According to r2SCAN+rVV10, Cs₃TeO₄Cl (No. 215) has a 3p-projected electron count per Cl site in the occupied bands of 5.8, a band center ε_3p − E_VBM of occupied Cl states of -0.72 eV, a 2p-projected electron count per O site in the occupied bands of 5.0 and a band center ε_2p − E_VBM of occupied O states of -1.08 eV. According to r2SCAN+rVV10, C14H13BrF4N2O (P-1) has a 2p-projected electron count per C site in the occupied bands of 2.7, a band center ε_2p − E_VBM of occupied C states of -5.31 eV, a 1s-projected electron count per H site in the occupied bands of 0.6, a band center ε_1s − E_VBM of occupied H states of -5.11 eV, a 2p-projected electron count per O site in the occupied bands of 4.7 and a band center ε_2p − E_VBM of occupied O states of -4.79 eV. At the r2SCAN meta-GGA level, Cr₄Mn₂Zn₃C₃ (No. 15) shows a 2p-projected electron count per C site in the occupied bands of 3.4 and an occupied C 2p band centre relative to E_F of -4.55 eV. According to r2SCAN meta-GGA, CaPt₂Ga₅ (No. 71) has a 5d-projected electron count per Pt site in the occupied bands of 9.0, an occupied Pt 5d band centre relative to E_F of -4.07 eV, a 4s-projected electron count per Ga site in the occupied bands of 1.1, an occupied Ga 4s band centre relative to E_F of -6.70 eV, a 4p-projected electron count per Ga site in the occupied bands of 2.2 and an occupied Ga 4p band centre relative to E_F of -3.95 eV. According to r2SCAN+rVV10, SnGeO3 (P21/c) has a 4p-projected electron count per Ge site in the occupied bands of 1.0, a band center ε_4p − E_VBM of occupied Ge states of -5.72 eV, a 2p-projected electron count per O site in the occupied bands of 5.0 and a band center ε_2p − E_VBM of occupied O states of -4.14 eV. According to r2SCAN+rVV10, ZnAl₂Se₄ (No. 6) has a 3d-projected electron count per Zn site in the occupied bands of 10, a band center ε_3d − E_VBM of occupied Zn states of -7.46 eV, a 3p-projected electron count per Al site in the occupied bands of 1.7, a 4p-projected electron count per Se site in the occupied bands of 4.7 and a band center ε_4p − E_VBM of occupied Se states of -3.21 eV. According to r2SCAN+U, spinel ZnFe₂O₄ (No. 227) has a 3d-projected electron count per Zn site in the occupied bands of 9.9, a band center ε_3d − E_VBM of occupied Zn states of -4.71 eV, a 3d-projected electron count per Fe site in the occupied bands of 5.6, a band center ε_3d − E_VBM of occupied Fe states of -5.89 eV, a 2p-projected electron count per O site in the occupied bands of 5.3 and a band center ε_2p − E_VBM of occupied O states of -3.10 eV. At the r2SCAN meta-GGA level, RbNa₂B₆O₁₀Cl (No. 19) shows a 4p-projected electron count per Rb site in the occupied bands of 6.0, a band center ε_4p − E_VBM of occupied Rb states of -8.53 eV, a 2p-projected electron count per B site in the occupied bands of 1.1, a band center ε_2p − E_VBM of occupied B states of -5.26 eV, a 2p-projected electron count per O site in the occupied bands of 4.9 and a band center ε_2p − E_VBM of occupied O states of -3.16 eV. At the r2SCAN meta-GGA level, La₂RhSi₃ (No. 69) shows a 3p-projected electron count per Si site in the occupied bands of 2.9 and an occupied Si 3p band centre relative to E_F of -3.02 eV. At the r2SCAN meta-GGA level, CeY₃Ru₃ (No. 160) shows a 4d-projected electron count per Ru site in the occupied bands of 7.4 and an occupied Ru 4d band centre relative to E_F of -2.12 eV. At the r2SCAN+U level, AgPu(PO4)2 (P-1) shows a 3p-projected electron count per P site in the occupied bands of 1.0, a band center ε_3p − E_VBM of occupied P states of -5.46 eV, a 2p-projected electron count per O site in the occupied bands of 4.9 and a band center ε_2p − E_VBM of occupied O states of -3.27 eV. According to r2SCAN meta-GGA, TiNi₄P₂ (No. 136) has a 3d-projected electron count per Ti site in the occupied bands of 3.0, an occupied Ti 3d band centre relative to E_F of -2.16 eV, a 3d-projected electron count per Ni site in the occupied bands of 8.8, an occupied Ni 3d band centre relative to E_F of -2.43 eV, a 3p-projected electron count per P site in the occupied bands of 3.9 and an occupied P 3p band centre relative to E_F of -5.61 eV. According to r2SCAN meta-GGA, VCuSn₂ (No. 129) has a 3d-projected electron count per V site in the occupied bands of 4.0, an occupied V 3d band centre relative to E_F of -1.35 eV, a 3d-projected electron count per Cu site in the occupied bands of 9.7, an occupied Cu 3d band centre relative to E_F of -3.39 eV, a 5s-projected electron count per Sn site in the occupied bands of 1.5 and an occupied Sn 5s band centre relative to E_F of -7.62 eV. According to r2SCAN+U, Fe₃Sb(PO₄)₄ (No. 6) has a 3d-projected electron count per Fe site in the occupied bands of 5.8, an occupied Fe 3d band centre relative to E_F of -6.50 eV, a 5s-projected electron count per Sb site in the occupied bands of 1.4, an occupied Sb 5s band centre relative to E_F of -7.87 eV, a 5p-projected electron count per Sb site in the occupied bands of 1.2 and an occupied Sb 5p band centre relative to E_F of -7.61 eV. According to r2SCAN meta-GGA, Hf4Ni2Ga5 (P2/m) has a 4p-projected electron count per Ga site in the occupied bands of 2.3 and an occupied Ga 4p band centre relative to E_F of -3.25 eV. According to r2SCAN+rVV10, CsRb2ZrCl8 (P2/m) has a 5p-projected electron count per Cs site in the occupied bands of 6.0, a band center ε_5p − E_VBM of occupied Cs states of -6.84 eV, a 4p-projected electron count per Rb site in the occupied bands of 6.0, a band center ε_4p − E_VBM of occupied Rb states of -9.18 eV, a 4d-projected electron count per Zr site in the occupied bands of 2.4 and a 3p-projected electron count per Cl site in the occupied bands of 5.5. According to r2SCAN meta-GGA, Ag₅AuSn₂ (No. 55) has a 5p-projected electron count per Sn site in the occupied bands of 3.1 and an occupied Sn 5p band centre relative to E_F of -3.48 eV. At the r2SCAN+rVV10 level, C₆PF₁₅ (No. 148) shows a 2p-projected electron count per C site in the occupied bands of 1.6, a band center ε_2p − E_VBM of occupied C states of -7.46 eV, a 3p-projected electron count per P site in the occupied bands of 2.9, a band center ε_3p − E_VBM of occupied P states of -2.15 eV, a 2p-projected electron count per F site in the occupied bands of 5.2 and a band center ε_2p − E_VBM of occupied F states of -5.19 eV. At the r2SCAN meta-GGA level, cubic pyrochlore Sc₂Ge₂O₇ shows a 3d-projected electron count per Sc site in the occupied bands of 1.1, a band center ε_3d − E_VBM of occupied Sc states of -2.78 eV, a 4s-projected electron count per Ge site in the occupied bands of 0.6, a band center ε_4s − E_VBM of occupied Ge states of -7.47 eV, a 4p-projected electron count per Ge site in the occupied bands of 0.9 and a band center ε_4p − E_VBM of occupied Ge states of -4.54 eV. At the r2SCAN meta-GGA level, TiZnSb (No. 129) shows a 3d-projected electron count per Ti site in the occupied bands of 3.1, an occupied Ti 3d band centre relative to E_F of -1.49 eV, a 3d-projected electron count per Zn site in the occupied bands of 10, an occupied Zn 3d band centre relative to E_F of -7.52 eV, a 5s-projected electron count per Sb site in the occupied bands of 1.7 and an occupied Sb 5s band centre relative to E_F of -9.71 eV. At the r2SCAN meta-GGA level, Ag5Au3 (Cmmm) shows a 4d-projected electron count per Ag site in the occupied bands of 9.9, an occupied Ag 4d band centre relative to E_F of -4.66 eV, a 5d-projected electron count per Au site in the occupied bands of 9.8 and an occupied Au 5d band centre relative to E_F of -4.30 eV. According to r2SCAN meta-GGA, HfVSn (No. 129) has a 5d-projected electron count per Hf site in the occupied bands of 3.2, an occupied Hf 5d band centre relative to E_F of -1.90 eV, a 3d-projected electron count per V site in the occupied bands of 3.9, an occupied V 3d band centre relative to E_F of -1.49 eV, a 5s-projected electron count per Sn site in the occupied bands of 1.3 and an occupied Sn 5s band centre relative to E_F of -8.34 eV. According to r2SCAN+rVV10, Tl₅YBr₈ (No. 1) has a 6s-projected electron count per Tl site in the occupied bands of 1.9, a band center ε_6s − E_VBM of occupied Tl states of -3.65 eV, a 6p-projected electron count per Tl site in the occupied bands of 0.8, a 4d-projected electron count per Y site in the occupied bands of 1.6, a 4p-projected electron count per Br site in the occupied bands of 5.4 and a band center ε_4p − E_VBM of occupied Br states of -1.93 eV. According to r2SCAN meta-GGA, HfPd12Cu6 (R-3) has a 5d-projected electron count per Hf site in the occupied bands of 2.6, an occupied Hf 5d band centre relative to E_F of -3.37 eV, a 4d-projected electron count per Pd site in the occupied bands of 9.4, an occupied Pd 4d band centre relative to E_F of -2.70 eV, a 3d-projected electron count per Cu site in the occupied bands of 9.8 and an occupied Cu 3d band centre relative to E_F of -2.16 eV. At the r2SCAN+rVV10 level, CsRbS2 (Pnma) shows a 5p-projected electron count per Cs site in the occupied bands of 6.0, a band center ε_5p − E_VBM of occupied Cs states of -8.42 eV, a 4p-projected electron count per Rb site in the occupied bands of 6.0, a band center ε_4p − E_VBM of occupied Rb states of -10.85 eV, a 3p-projected electron count per S site in the occupied bands of 4.9 and a band center ε_3p − E_VBM of occupied S states of -1.99 eV. At the r2SCAN meta-GGA level, ZrAgAuZn (No. 216) shows a 4d-projected electron count per Zr site in the occupied bands of 3.6, an occupied Zr 4d band centre relative to E_F of -2.14 eV, a 4d-projected electron count per Ag site in the occupied bands of 9.8, an occupied Ag 4d band centre relative to E_F of -4.83 eV, a 5d-projected electron count per Au site in the occupied bands of 9.6 and an occupied Au 5d band centre relative to E_F of -5.05 eV. At the r2SCAN meta-GGA level, Na₂CeSbS₄ (No. 10) shows a 3p-projected electron count per S site in the occupied bands of 4.8 and a band center ε_3p − E_VBM of occupied S states of -3.34 eV. At the r2SCAN+rVV10 level, La₃IrTe₂ (No. 70) shows a 5s-projected electron count per Te site in the occupied bands of 1.6, an occupied Te 5s band centre relative to E_F of -11.63 eV, a 5p-projected electron count per Te site in the occupied bands of 4.5 and an occupied Te 5p band centre relative to E_F of -3.30 eV. According to r2SCAN meta-GGA, Cu₂Au₃Ga₂ (No. 12) has a 4p-projected electron count per Ga site in the occupied bands of 2.4 and an occupied Ga 4p band centre relative to E_F of -4.36 eV. At the r2SCAN meta-GGA level, Ti2Ta2Zn (Fmmm) shows a 3d-projected electron count per Ti site in the occupied bands of 3.0, an occupied Ti 3d band centre relative to E_F of -1.27 eV, a 5d-projected electron count per Ta site in the occupied bands of 4.1, an occupied Ta 5d band centre relative to E_F of -1.73 eV, a 3d-projected electron count per Zn site in the occupied bands of 9.9 and an occupied Zn 3d band centre relative to E_F of -7.22 eV. According to r2SCAN+rVV10, Y3Zr2N4 (P-3m1) has a 4d-projected electron count per Y site in the occupied bands of 1.8, an occupied Y 4d band centre relative to E_F of -2.69 eV, a 4d-projected electron count per Zr site in the occupied bands of 2.3, an occupied Zr 4d band centre relative to E_F of -3.93 eV, a 2p-projected electron count per N site in the occupied bands of 4.1 and an occupied N 2p band centre relative to E_F of -4.39 eV. According to r2SCAN meta-GGA, Pd₈Pt₂Bi (No. 12) has a 6p-projected electron count per Bi site in the occupied bands of 2.9 and an occupied Bi 6p band centre relative to E_F of -4.59 eV.